Calculated properties

Y3Ag3SnS8 [R-3m] by r2SCAN meta-GGA → electrons per atom (filled shells, S 3p) 4.8, band centre from the valence band top (filled shells, S 3p) -2.66 eV
NaPtCl5 [C2/c] by r2SCAN+rVV10 → mean Bader basin volume (Na) 10.2 Å³, mean Bader basin volume (Pt) 14.4 Å³, mean Bader basin volume (Cl) 27.7 Å³
IrCu2Li2O6 [C2/m] by r2SCAN meta-GGA → net magnetic moment 0.00 μB per atom
thallium tetrafluoroaluminate (TlAlF4) [P4/mmm] by r2SCAN shifted to the HSE06 gap → refractive index at 589 nm (across c) 1.72, refractive index at 589 nm (along c) 1.65
Cu3RuZr4 [P4/mmm] by r2SCAN meta-GGA → quadrupole coupling size (Ru) 29.3 MHz, highest NQR line (Ru) 8.79 MHz
CoLaAs2 [P4/nmm] by r2SCAN meta-GGA → volume 20.3 Å³ per atom
Cs3NbF7 [Cm] by r2SCAN meta-GGA → nearest neighbours (Nb–F) 2.04 Å, nearest neighbours (Cs–F) 2.89 Å
Mo5PaO16 [P2] by r2SCAN+U → formation energy -2.28 eV per atom
potassium hexafluorochromate(IV) (K2CrF6) [P63mc] by r2SCAN+U → electron density of states mass 9.6 m_e, effective density of conduction states at 300 K 7.5e+20 per cm³, distance to the next conduction band of its spin 0.00 eV, distance to the conduction bottom of the other spin 1.47 eV, hole mass 21 m_e, hole density of states mass 16 m_e
SnTi2Y [Cmcm], 119Sn Mössbauer spectroscopy by r2SCAN meta-GGA → isomer shift against CaSnO3 or SnO2 (Sn) 1.75 mm/s, quadrupole splitting (Sn) -0.29 mm/s, field gradient Vzz (Sn) 3.46 ×10²¹ V/m², field gradient's asymmetry (Sn) 0.07
Rh3LaB [Pm-3m] by r2SCAN meta-GGA → mean field temperature 137 K, Curie Weiss temperature 137 K, magnon bandwidth 493 meV
Cu2SrSb2 [I4/mmm] by r2SCAN meta-GGA → volume 23.0 Å³ per atom